Simulation summary

free-standing 2H-MoTe2 monolayer with an adsorbed Cr atom was studied in r2SCAN+rVV10 (remark: the same atoms are lower as another defect; not checked against measurements), where its binding energy of the free neutral atom to the sheet (positive if bound) equals 1.13 eV.
Within r2SCAN+rVV10, free-standing 2H-MoSe2 monolayer with an adsorbed Ti atom (remark: not checked against measurements) is found to have a binding energy of the free neutral atom to the sheet (positive if bound) of 2.93 eV.
Within HSE06 hybrid DFT, an adatom of H on the S face on free-standing monolayer WSSe (Janus 2H) (remark: the same atoms are lower as another defect; not checked against measurements) is found to have a binding energy of the free neutral atom to the sheet (positive if bound) of 0.39 eV.
Within r2SCAN+rVV10, interstitial nitrogen within the layer of free-standing single-layer 2H-WS2 (remark: the same atoms are lower as another defect; not checked against measurements) is found to have a binding energy of the free neutral atom to the sheet (positive if bound) of 1.06 eV.
Within r2SCAN+rVV10, Cl adatom on free-standing monolayer MoSi2N4 (remark: not checked against measurements) is found to have a binding energy of the free neutral atom to the sheet (positive if bound) of 1.54 eV.
Within HSE06 hybrid DFT, an adatom of Pt on free-standing monolayer InSe (remark: not checked against measurements) is found to have a binding energy of the free neutral atom to the sheet (positive if bound) of 3.52 eV.
free-standing 2H-MoS2 monolayer with an adsorbed In atom was studied in r2SCAN+rVV10 (remark: depends on the cell's size; a carrier spreads over the cell; not checked against measurements), where its binding energy of the free neutral atom to the sheet (positive if bound) equals 1.50 eV.
Within HSE06 hybrid DFT, Se adatom on free-standing monolayer GaSe (remark: the same atoms are lower as another defect; not checked against measurements) is found to have a binding energy of the free neutral atom to the sheet (positive if bound) of 0.85 eV.
the Ti adatom on the S side of free-standing monolayer Janus 2H-MoSSe was studied in r2SCAN+rVV10 (remark: not checked against measurements), where its binding energy of the free neutral atom to the sheet (positive if bound) equals 3.19 eV.
freestanding 1T-PtSe2 monolayer with one Ni adatom was studied in HSE06 hybrid DFT (remark: not checked against measurements), where its binding energy of the free neutral atom to the sheet (positive if bound) equals 1.79 eV.
a single In atom adsorbed on a suspended h-BN monolayer was studied in HSE06 hybrid DFT (remark: lacks dispersion, which matters here; not checked against measurements), where its binding energy of the free neutral atom to the sheet (positive if bound) equals 0.07 eV.
Within r2SCAN+rVV10, O_ad on free-standing puckered single-layer GeSe (remark: the same atoms are lower as another defect; not checked against measurements) is found to have a binding energy of the free neutral atom to the sheet (positive if bound) of 4.15 eV.